{"compound": "SiBr2Cl2* → SiBrCl2* + Br* on Si-terminated ZrSi2(021) (c < a < b)", "method": "rev-vdW-DF2", "remark": "DFT didn't follow the whole path", "silicon-bromine distance in the activated complex (bond being broken) [Å]": 2.28, "magnitude of the imaginary frequency at the transition state in the rigid-slab approximation [cm-1]": 69, "net QTAIM charge on the adsorbate in the transition state [e]": -0.17, "ZPVE correction to the forward barrier height [eV]": -0.02}